Relaxed structures from a DFT study of the gas-phase ligand exchange InF3 + In(CH3)3 → In(CH3)F2 + In(CH3)2F

They can include metastable forms and fragments. Learned potentials proposed many of the starting structures.

The products' complex (3 C, 3 F, 9 H and 2 In atoms, singlet), relaxed in ωB97X-D3(BJ):
17
pbc="F F F"
In 0.948 1.354 -0.748
F 2.712 1.012 0.02
F -0.219 0.964 0.944
F 0.383 -0.621 -1.147
In -0.364 -1.214 0.821
C -2.421 -1.509 0.435
H -2.567 -2.372 -0.232
H -2.987 -1.683 1.362
H -2.817 -0.61 -0.06
C 0.261 2.839 -2.076
H -0.791 3.065 -1.854
H 0.341 2.473 -3.11
H 0.861 3.753 -1.97
C 1.423 -1.794 1.781
H 1.313 -1.762 2.875
H 1.719 -2.811 1.485
H 2.205 -1.084 1.473
